Computed values

rearranged model of OH-containing a-SiO2 with HCl adsorbed at an areal density of 1.4 nm⁻², reaction HCl(g) → HCl(surface, split or whole), 1.45 nm² slab cell by rev-vdW-DF2//r2SCAN+rVV10 (remark: not checked against measurements; a rebuilt layer, which a real surface needn't reach; one patch of a glass that a learned potential made) → mean differential reaction energy over the range from zero to this coverage -0.65 eV, average ΔE of reaction over the coverage range from 0.7 per nm² to the present coverage -0.82 eV